Crystal, Symmetry, Case, Functional, Result
Y6Zn5Sn, Immm, "Sc substituting for Y (next to 1 Sn, 6 Y and 7 Zn), 8.33% Sc", r2SCAN+D3(BJ), electronic DOS in a window of about ±0.4 eV centered on the Fermi energy 0.653 states/eV per atom
Au3SnP7, P21/m, "Al substituting for Sn, 1 in 4", DFT-PBEsol, electronic DOS in a window of about ±0.4 eV centered on the Fermi energy 0.120 states/eV per atom
RhBiS2, R-3m, "Mn substituting for Rh, 25% Mn", HISS, electronic DOS in a window of about ±0.4 eV centered on the Fermi energy 0.211 states/eV per atom; spin polarization near EF 40.90 %; max. atomic spin moment ms 4.257 Bohr magnetons
Ga4Nb2Ti, I4/mmm, -, DFT-HSE06, electronic DOS in a window of about ±0.4 eV centered on the Fermi energy 0.275 states/eV per atom